First-principles data

RPBE run on Pd2AuHg [Fm-3m], (111) face finished: surface energy = 0.81 J/m2
DFT-r2SCAN run on La2Zn12Al5 [R-3m], (10-11) face finished: surface energy = 0.95 J/m2
DFT-r2SCAN run on Cu2HgSnSeS3 [Cm], (20-1) face finished: surface energy = 0.42 J/m2
DFT-r2SCAN run on Sc3CuO [Cmcm], (130) face finished: surface energy = 1.30 J/m2
DFT-r2SCAN run on SrPd2In [P6_3/mmc], (0001) face finished: surface energy = 0.81 J/m2
DFT-r2SCAN run on ScZr2N2 [Immm], (103) surface finished: surface energy = 1.45 J/m2
r2SCAN+rVV10 run on LaCuTeSe [P2_1/c], (111) face finished: surface energy = 0.72 J/m2
DFT-r2SCAN run on calcium-ferrite-type CaGa2O4 [Pnma], (100) surface finished: surface energy = 1.30 J/m2
r2SCAN+rVV10 run on Rb2InGe4As7 [Pmn2_1], (010) face (remark: perhaps lowered by a distortion) finished: surface energy = 0.35 J/m2
DFT-r2SCAN run on SrMg11Pt [C2/m], (11-1) surface finished: surface energy = 0.76 J/m2
r2SCAN+D4 run on orthorhombic BiSbSe3 [Pnma], (201) surface finished: surface energy = 0.26 J/m2
DFT-r2SCAN run on NbMnGe [P-62m], (10-10) face finished: surface energy = 2.04 J/m2